- SiO$_2$ (amorphous, dried, strained and exposed Si, free OH: 1.4/nm²), O atom (bonded to P, and to Si of the surface) of intact adsorbed BuPO3H2, θ = 0.69 nm⁻²: r2SCAN ΔSCF on r2SCAN+rVV10 geometries (remark: its lab check passed, but had no case like this; one small patch, and a learned potential made the glass; the surface is metastable, as it has a lower form; at best metastable, as a reacted form is lower) O 1s BE (vs. E$_{vac}$ of the adsorbate-free surface, one-point calibration to experiment) 539.08 eV, binding energy offset of the oxygen 1s photoemission peak from the substrate's own peak 0.91 eV, initial-state contribution to the O 1s core-level shift relative to the substrate peak 0.95 eV, final-state term of ΔE$_B$(O 1s) relative to the substrate peak -0.04 eV
- bare α-Al2O3(0001), surface O atom (bonded to H and 3 Al; 0.1 Å below the adsorbate-free surface's top heavy atom) beside reacted HBr (split into Br (on Al) and H (on O)), coverage 0.73 per nm²: r2SCAN ΔSCF on r2SCAN+rVV10 geometries (remark: its lab check passed, but had no case like this; other products may be lower) O 1s BE (vs. E$_{vac}$ of the adsorbate-free surface, one-point calibration to experiment) 537.94 eV, binding energy offset of the oxygen 1s photoemission peak from the substrate's own peak 2.61 eV, initial-state contribution to the O 1s core-level shift relative to the substrate peak 1.87 eV, final-state term of ΔE$_B$(O 1s) relative to the substrate peak 0.74 eV
- amorphous HfO2 with 6.7 OH per nm², surface O atom (bonded to 3 Hf; 3.9 Å below the adsorbate-free surface's top heavy atom) beside intact adsorbed Hf(NMe2)4, coverage 0.84 per nm²: PBEsol ΔSCF on r2SCAN+rVV10 geometries (remark: its lab check passed, but had no case like this; one small patch, and a learned potential made the glass; at best metastable, as a reacted form is lower; a bond of the surface opens) O 1s BE (vs. E$_{vac}$ of the adsorbate-free surface, one-point calibration to experiment) 534.40 eV, binding energy offset of the oxygen 1s photoemission peak from the substrate's own peak -0.11 eV
- bare, unpassivated amorphous InGaZnO$_4$, surface O atom (bonded to Ga, and to C of the adsorbate; 0.2 Å above the adsorbate-free surface's top heavy atom) beside intact adsorbed CO, θ = 0.86 nm⁻²: HSE06 ΔSCF on r2SCAN+rVV10 geometries (remark: its lab check passed, but had no case like this; one small patch, and a learned potential made the glass; a bond of the surface opens) O 1s BE (vs. E$_{vac}$ of the adsorbate-free surface, one-point calibration to experiment) 537.12 eV, binding energy offset of the oxygen 1s photoemission peak from the substrate's own peak 1.07 eV